When the (11-20) facet of hexagonal AuHf4GeN2 (P-6m2) (8.0-Å-thick slab) is calculated with HSE06, the electronic DOS in a window of about ±0.2 eV centered on the Fermi energy is 0.378 states/eV per atom.

We ran r2SCAN on cubic intermetallic ZrCu2Ga (Fm-3m) and found that its electronic DOS in a window of about ±0.4 eV centered on the Fermi energy is 0.284 states/eV per atom.